Calculated properties

formula & symmetry & theory & remark & result \\
\hline
Rb4AuI3 & Cmmm & r2SCANh & - & calculated min. direct gap 4.07 eV; calculated band gap including spin-orbit coupling 4.01 eV; crystal density 3.92 g cm⁻³; E_compound − E_competing phases 21 meV per atom \\
Hf5Ga2C3 & R-3m & r2SCAN & - & volume per atom 15.5 Å³ per atom \\
AgCd2GaS4 & I-42m & HSE06 & - & net spin moment 0.00 Bohr magnetons per atom \\
Zn2NiSeO6 & C2/c & r2SCAN+U & the magnetic order is undecided & net spin moment 0.20 Bohr magnetons per atom \\